Computed values

Al₂O₃ film on (0001)-oriented 4H-SiC, Al atom (bonded to 3 O at 1.80 to 1.88 Å and 1 C at 1.99 Å; 3.1 Å from the defect's centre; 0.9 Å into the amorphous Al2O3 from the interface at the C face (000-1) of 4H-SiC) at a C dangling bond (backed by three Si) (charge 0; spin moment 1 μB; 1.1 Å into the 4H-SiC from the interface at the C face (000-1) of 4H-SiC) in a stack / PBEsol ΔSCF on HSE06 geometries (remark: atoms' shifts narrowly missed their lab check; one small model of the interface; the frozen core made Al's shifts 12% off in test molecules) / Al 2p ΔBE (initial-state part, ref. mean BE inside a-Al₂O₃ without the defect): 0.15 eV / final-state relaxation component of the aluminum 2p photoemission shift from the average line inside the amorphous Al₂O₃ before the defect is introduced: -0.60 eV
cyclo-CH₂CH₂CH₂CH₂CH₂CH₂ adsorption structure on Ru(101̄1) / rev-vdW-DF2 / intra-adsorbate C–C bond length: 1.53 Å
removal of one oxygen atom from an isolated CrO₂Br₂ molecule to leave CrOBr₂ / ωB97M-V//ωB97X-D3(BJ) (remark: not checked against measurements; unsure, as CCSD(T) disagrees; the double hybrid and the other functionals disagree) / bond cleavage energy at 0 K: 3.42 eV
removal of one chlorine atom from an isolated InCl₂(NSi₂H₆) molecule to leave InCl(NSi₂H₆) / B2GP-PLYP-D3(BJ)//ωB97X-D3(BJ) (remark: not checked against measurements) / bond cleavage energy at 0 K: 3.74 eV
anatase TiO₂ supercell of 8 formula units with 1 Mg substituting for Ti and 2 F for O, configuration: lowest energy found, stress: zero, space group: Cm, axes: ideal anatase with a ≤ b / DFT-PBEsol (remark: the same calculation in r2SCAN+rVV10 missed its lab check) / a-axis soft-mode frequency: 125 1/cm / soft phonon frequency for polarization along b: 165 1/cm / wavenumber of the soft transverse optical phonon polarised along c: 295 1/cm / soft-mode fraction of the ionic dielectric tensor component ε_ion,aa: 0.13 / Δε_soft/ε_ion along b: 0.21 / soft-mode fraction of the ionic dielectric tensor component ε_ion,cc: 0.20
monoclinic zirconium(IV) oxide, O–H defect pair (Oᵢ–Hᵢ), charge 0, spin 1/2, about C1 symmetry, nucleus: O with 1 H at 0.97 Å and 3 Zr at 2.28 to 2.40 Å, part of the defect, 2.04 Å from the atom with the most spin / DFT-HSE06 (remark: this charge is never the stable one) / isotropic hyperfine parameter a for ¹⁷O: -78.2 MHz / anisotropic ¹⁷O hyperfine coupling constant b (A∥ = a + 2b): -43.1 MHz / electric quadrupole interaction constant eQV_zz/h of O-17: 4.52 MHz / asymmetry parameter of the electric-field-gradient (EFG) tensor: 0.82 / net spin within the atom's Voronoi cell: 0.239 electrons / integrated s spin density inside the atomic PAW sphere: 0.011 electrons
bare (111)-oriented iridium surface, surface Ir atom (bonded to 9 Ir, and to Cl of the adsorbate; 0.1 Å above the adsorbate-free surface's top heavy atom; one of 2 alike) beside intact adsorbed MoCl5, at a coverage of 0.98/nm² / r2SCAN ΔSCF on r2SCAN+rVV10 geometries (remark: its lab check passed, but had no case like this; may be in another magnetic state) / BE(Ir 4f7/2) relative to the Fermi edge with single-line experimental calibration: 60.37 eV / Ir 4f7/2 CLS relative to the substrate component: -0.44 eV / Ir 4f7/2 initial-state shift vs. the substrate line: -0.26 eV / final-state contribution to the Ir 4f7/2 core-level shift relative to the substrate peak: -0.18 eV
Al(CH₃CH(CH₂)CH₃)2Br adsorbed on the Al/Sc-terminated Al₃Sc(111) surface / rev-vdW-DF2 / change in zero-point vibrational energy (ZPVE) upon adsorption: -0.03 eV / q_ads (Bader): -0.52 e / work function change upon adsorption at one adsorbate per 2.03 nm²: -0.11 eV / highest harmonic vibrational frequency of the adsorbate: 3005 1/cm
single F-for-O substitution in an amorphous oxide with cation composition In:Ga:Zn = 1:2:1, ½F₂ and ½O₂ reservoirs, electron chemical potential at the CBM, O site with Ga/Zn/In bonds of 1.85/1.94/2.27 Å in the defect-free cell / DFT-r2SCAN (remark: a learned potential made the glass; not checked against measurements; one site in one model; in a larger cell the conduction band may take its electrons) / charged-state formation energy (q = -1): 0.55 eV
low-cristobalite SiO₂(101) with 4.9 single silanol groups per square nanometre, reaction O-GaMe2* + O3 → O-GaMe(CH2-OOOH)* (oxidant's insertion; following O-H* + GaMe3 → O-GaMe2* + CH4; the grafted Ga is bonded to one O and one OH of the surface), 1.63 nm² supercell / transition-state theory on ωB97M-V//r2SCAN+rVV10 (remark: not checked against measurements; one determinant describes ozone poorly) / base-10 logarithm of the per-site rate (s⁻¹, per free site) of barrier crossing from the gas at 1 Torr and 100 °C: -6.1 / base-10 logarithm of the per-site rate (s⁻¹, per free site) of barrier crossing from the gas at 1 Torr and 200 °C: -4.4 / base-10 logarithm of the per-site rate (s⁻¹, per free site) of barrier crossing from the gas at 1 Torr and 300 °C: -3.3 / base-10 logarithm of the per-site rate (s⁻¹, per free site) of barrier crossing from the gas at 1 Torr and 400 °C: -2.5
amorphous indium-zinc oxide (2:1 In:Zn), In atom (bonded to 4 O; 2.74 Å from the defect) at interstitial H (charge -1; as H on metal; nearest metals In at 1.8 Å, In at 2.1 Å, In at 2.7 Å, Zn at 3.1 Å and Zn at 3.4 Å) / DFT-r2SCAN (remark: such values missed their lab check, which had only other elements; a learned potential made the glass; usually not the lowest form at this charge; the sign means little, as η is near 1) / ¹¹⁵In NQCC (C_Q): -195 MHz / EFG tensor asymmetry: 0.94
gas-phase reaction HfCp2Cl2 → HfCpCl2 + Cp / ωB97M-V//PBE0-D3(BJ) (remark: not checked against measurements) / ΔrH(298 K): 388.0 kJ mol⁻¹
(0001)-oriented InN with a surface that is 2×2 reconstructed with N adatoms and otherwise covered by adsorbed hydrogen, reaction NH2* + H* → NH3(g) (recombinative desorption) at an adatom and the nearest rest atom (N-H and In-NH2), 1.30 nm² supercell / r2SCAN+rVV10 (remark: not checked against measurements) / pre-desorption reaction energy (to adsorbed products): 1.63 eV
amorphous phase of In-Ga-Zn-O with 2:1:1 cation stoichiometry, O atom (bonded to 1 Ga and 2 Zn at 1.81 to 1.98 Å), sample 3, generated by quenching, no defect introduced / DFT-r2SCAN (remark: such values missed their lab check; a learned potential made the glass; the sign means little, as η is near 1) / ¹⁷O quadrupolar coupling constant C_Q: 4.23 MHz / EFG tensor asymmetry: 0.99
diamond cubic elemental silicon, Fe–Ga defect pair (Feᵢ–Ga_Si), charge +1, spin 2, about Cs symmetry, nucleus: Si with 4 Si at 2.35 to 2.42 Å and 1 Fe at 2.46 Å, 2.46 Å from the atom with the most spin, mean of 2 alike / DFT-HSE06 (remark: the isotropic part lacks core polarization) / ²⁹Si A-tensor principal component of least magnitude: 0.71 MHz / ²⁹Si principal hyperfine coupling constant (intermediate in magnitude): 2.71 MHz / ²⁹Si A-tensor eigenvalue of greatest magnitude: 4.92 MHz
aqueous cleavage of the Si-Si bond of Si(OH)3-SiH2BH3⁻ (a cluster model of boron-doped silicon) by HF, microsolvated by 3 extra waters, 1 mol/L etchant, associative route / ωB97M-V/C-PCM//B3LYP-D4 (remark: this method missed its lab check; the change with temperature is unreliable) / log10 of the reaction rate per bond in 1/s from the Eyring equation at 80 °C with 1 M etchant: -15.3
(112̄4) twin–matrix interface in MoP (structure type WC) / PBEsol + Landauer transport (remark: the same calculation in r2SCAN missed its lab check on pure metals' clean boundaries) / ASR (area-specific resistance): 1.39 fΩ m² / average probability of electron reflection: 50.8 % / Landauer conductance per unit area: 0.3648 ×10¹⁵ S/m²
4-layer stack of BN in Ab Bc Cb Ac stacking, stacking written from the bottom layer up, anion sites capitalized / rev-vdW-DF2 (remark: not checked against measurements) / mean electrostatic potential at the atomic positions in layer 2 referenced to that in layer 1 (bottom layer counted first): 160.6 mV / mean electrostatic potential at the atomic positions in layer 3 referenced to that in layer 2 (bottom layer counted first): 0.0 mV / mean electrostatic potential at the atomic positions in layer 4 referenced to that in layer 3 (bottom layer counted first): -160.6 mV
amorphous Al₂O₃ bearing 7.2 OH groups per square nanometer, N atom (bonded to 2 H and N; donating an H bond to O) of intact adsorbed N2H4, at a coverage of 0.90/nm² / r2SCAN ΔSCF on r2SCAN+rVV10 geometries (remark: not checked against measurements; one small patch, and a learned potential made the glass; the surface is metastable, as it has a lower form) / N 1s BE shift (reference: N attached to N and 2 H in N₂H₄ vapor): 0.29 eV / N 1s chemical shift in the initial-state approximation, referenced to nitrogen bonded to 2 H and one N in the free N₂H₄ molecule: 1.51 eV / relaxation contribution to the N 1s chemical shift, referenced to nitrogen bonded to 2 H and one N in the free N₂H₄ molecule: -1.22 eV
Al3V [I4/mmm], 0.2 at.% excess Al, D022 structure / r2SCAN + transition-state theory with r2SCAN vibrations (remark: this method missed its lab check on diffusion in compounds; a lower path may exist) / Arrhenius activation energy of the basal-plane mass-transport diffusion coefficient of Al (not the tracer coefficient) at 300 °C: 3.21 eV / lg(D⊥c/(cm²/s)) of Al, net-transport non-tracer diffusivity, T = 100 °C: -43.6 / lg(D⊥c/(cm²/s)) of Al, net-transport non-tracer diffusivity, T = 300 °C: -28.4 / lg(D⊥c/(cm²/s)) of Al, net-transport non-tracer diffusivity, T = 400 °C: -24.2 / D0,⟂c(Al), net-transport diffusion coefficient, not tracer: 0.6 cm²/s / basal-plane activation volume ΔV* of the net-transport diffusion coefficient of Al (not the tracer coefficient): 1.18 atomic volumes
interstitial Ca in a-SiCN:H with 39 at.% H, charge state 0, ground-state site in each structural model, averaged over models / DFT-r2SCAN (remark: the glass is a bond-switching model) / net Bader charge of Ca: 1.53 e / total magnetisation: 0 μB
gaseous BMe(NMe3), name: methyl(trimethylamine)boron / binary-encounter-Bethe (BEB) theory on Hartree-Fock orbitals with an ωB97M-V threshold (remark: not checked against measurements) / ⟨σ_ion v⟩ for Maxwellian electrons at kT_e = 2 eV: 2.6e-15 m³/s / ⟨σ_ion v⟩ for Maxwellian electrons at kT_e = 3 eV: 9.9e-15 m³/s / ⟨σ_ion v⟩ for Maxwellian electrons at kT_e = 5 eV: 3.6e-14 m³/s / ⟨σ_ion v⟩ for Maxwellian electrons at kT_e = 10 eV: 1.4e-13 m³/s
Ir/TiN(111) (Ti-terminated, clean), single adatom / RPBE (remark: the same calculation in r2SCAN+rVV10 missed its lab check on metal adatoms; the program warned about an electronic state; the slab's magnetism may be an artefact) / adatom adsorption energy, E_ads = E(slab+atom) − E(slab) − E(atom): -7.228 eV
a-InGaZnO₄ (cooling rate 3 K/ps), O atom (of those within 4 Å) whose 1s level changes most at an O vacancy holding one H (charge -1; with two electrons trapped on metals) / r2SCAN ΔSCF (remark: not checked against measurements; a learned potential made the glass; without the cell's charged background, about 0.2 eV higher per unit of positive charge; some sites may ionize in a larger cell; some sites include a lasting rearrangement of the glass; most sites are probably less stable than at charge +1) / O 1s ⟨ΔEb⟩ over 19 sites (zero at the mean O binding energy of the film without defects): -0.36 eV / lowest O 1s core-level shift among 19 sites, relative to the mean O 1s binding energy of the defect-free film: -1.16 eV / XPS binding-energy shift of O 1s from the oxygen average in the defect-free film (highest value among 19 sites): 0.44 eV
Cu2O [Pn-3m], Zn on Cu's site, in its lowest form at each charge / DFT-HSE06 (remark: not checked against measurements) / ΔE^f (q = +1, EF = Ev, hydrostatic, ΔV/V0 = -1.5%): 32 meV / ΔE^f (q = +1, EF = Ev, hydrostatic, ΔV/V0 = +1.5%): -31 meV / change in defect formation energy at -2% biaxial strain in the (001) plane, most favorable orientation, charge state +1, Fermi level at the VBM: 68 meV / change in defect formation energy at +2% biaxial strain in the (001) plane, most favorable orientation, charge state +1, Fermi level at the VBM: 84 meV / strain-induced shift in formation energy for the lowest-energy defect orientation, uniaxial stress along [110], -1% strain, q = +1, EF = E_VBM: 19 meV / strain-induced shift in formation energy for the lowest-energy defect orientation, uniaxial stress along [110], +1% strain, q = +1, EF = E_VBM: 10 meV
amorphous phase of In-Ga-Zn-O with 10:1:1 cation stoichiometry, In atom (bonded to 6 O at 2.15 to 2.22 Å), sample 1, generated by quenching, no defect introduced / DFT-r2SCAN (remark: such values missed their lab check, which had only other elements; a learned potential made the glass) / ¹¹⁵In NQCC (C_Q): -34 MHz / EFG tensor asymmetry: 0.88
monoclinic HfO2 [P21/c], interstitial Ir, net spin 0 μB at charge +1 and 1 μB at charge 0 / DFT-r2SCAN (remark: one charge is never the lowest (negative U); the host also self-traps holes; such energies were too low in their lab check) / vertical photoluminescence energy for hole capture at charge 0: 2.16 eV
polar orthorhombic (Pca21) HfO2 with Ta on 6.25% of the cation sites and N on 3.12% of the anion sites, stress-free, one quasi-random Hf30Ta2O62N2 cell, single domain, axis 1 the long one and 3 along the polarization as counted from fluorite / DFT (LDA) (remark: not checked against measurements) / piezoelectric stress coefficient e33: -1.39 C/m2 / piezoelectric stress coefficient e31: -1.43 C/m2 / piezoelectric stress coefficient e32: -1.42 C/m2 / piezoelectric stress coefficient e15: -0.22 C/m2 / piezoelectric stress coefficient e24: 0.76 C/m2
H-terminated Ge(100)-(2×1) (one H per dimer atom), etch step (*Ge)2GeF2 + H2O(g) → (*Ge)GeF2(OH) + *GeH (H2O breaking the Ge-Ge back bond; once the site has reacted with 1 HF), cell area 1.28 nm² / transition-state theory on rev-vdW-DF2//r2SCAN+rVV10 (remark: r2SCAN+rVV10 missed its lab check on barriers) / log10 reaction rate (s⁻¹ per free site, from gas, 1 Torr, 25 °C): -16.1 / log10 reaction rate (s⁻¹ per free site, from gas, 1 Torr, 250 °C): -8.1 / log10 reaction rate (s⁻¹ per free site, from gas, 1 Torr, 600 °C): -3.6 / log₁₀[k(25 °C)/s⁻¹] for reaction from the adsorbed complex: -11.8 / log₁₀[k(250 °C)/s⁻¹] for reaction from the adsorbed complex: -1.8 / log₁₀[k(600 °C)/s⁻¹] for reaction from the adsorbed complex: 3.4
gas-phase ligand exchange between SiF₄ and AlH(CH₃)₂ to form SiHF₃ and Al(CH₃)₂F / transition-state theory with Eckart tunneling on ωB97M-V//ωB97X-D3(BJ) (remark: not checked against measurements; overstated, as the saddle lies below the reactants) / common logarithm of the limiting high-pressure reaction probability per collision at 100 °C: -2.9 / common logarithm of the limiting high-pressure reaction probability per collision at 200 °C: -3.4 / common logarithm of the limiting high-pressure reaction probability per collision at 300 °C: -3.7 / common logarithm of the limiting high-pressure reaction probability per collision at 400 °C: -3.9
a single Ag adatom at a B step (with a triangular microfacet) of Cu(111) / r2SCAN+rVV10 (remark: this method missed its lab check on barriers) / diffusion barrier for hops on the terrace above the step: 0.040 eV / hop barrier for an adatom attached at the step's foot, moving along the step: 0.302 eV / step-descent barrier by hopping, from the upper step edge: 0.448 eV / saddle-point energy for hopping down the step relative to the terrace-diffusion saddle point: 0.416 eV / interlayer diffusion barrier by the exchange (push-out) mechanism, from the upper step edge: 0.292 eV / Ehrlich–Schwoebel barrier for exchange (step-descent saddle energy minus terrace saddle energy): 0.260 eV
wurtzite Al₀.₇₅Sc₀.₂₅N doped with 8.33% B on the cation sites, (0001) growth plane, +2% biaxial strain, disorder represented by a single quasi-random Al₃₂Sc₁₂B₄N₄₈ supercell / DFT (LDA) (remark: the same calculation in r2SCAN+rVV10 missed its lab check) / high-frequency dielectric constant perpendicular to the c axis: 5.33 / ε∞,∥: 5.57